Calculated properties

At the DFT (PBEsol) level, Al3As2Sb in Imm2 (+2.4% uniaxial strain along [100]) shows a calculated lowest direct bandgap of 1.058 eV. According to DFT-LDA, Al3P2N in Cmc21 has a hole conductivity effective mass (directional harmonic mean) of 0.571 m0. At the DFT (PBEsol) level, YInGa2N4 in Pmmm (at 5 GPa) shows a calculated energy band gap of 0.0 eV. According to r2SCAN meta-GGA, ordered Na0.25K0.75H in Pmmm has a hole conductivity effective mass (directional harmonic mean) of 1.320 m0. At the revTPSS level, WTiN2 in P4/mmm (remark: doubtful: it includes the strain energy of another functional's geometry) shows a formation energy of -0.8 eV/atom. According to r2SCAN meta-GGA, GdRuNiSi2 in I-4m2 has a density of electronic states g(E) within roughly 0.2 eV on either side of the Fermi level of 0.445 states/eV per atom, a degree of spin polarisation around EF of 5.73 % and a maximum site-projected spin moment of 6.834 μ_B. According to rSCAN, LiNbO3 in C2/m has a calculated energy band gap of 4.0 eV. When LiNbO3 (trigonal, R3c) is measured, the band gap is 4.2 eV (single crystal). According to MACE-MPA-0 (machine-learned potential), LaIr3Ge2 in P6/mmm (-1.5% uniaxial strain along [1-100]) has a V/N of 18 Å³/atom. According to DFT-LDA, IrTiO4 in P21/c has a calculated energy band gap of 0.0 eV. According to DFT-LDA, rutile TiO2 in P42/mnm (+3% biaxial strain in the (110) plane) has a strain energy of 33.06 meV per atom and a ⟨σ∥⟩ (tension positive) of 16.80 GPa. At the HSE06@PBE level, LiAgGa2S4 in I-42m (+2.4% biaxial strain in the (001) plane, other dimensions held) shows a calculated lowest direct bandgap of 2.349 eV. According to PBE+D3(BJ), SbVSe4 in P3m1 has a density of electronic states g(E) within roughly 0.2 eV on either side of the Fermi level of 0.578 states/eV per atom, a degree of spin polarisation around EF of 41.58 % and a maximum site-projected spin moment of 1.295 μ_B.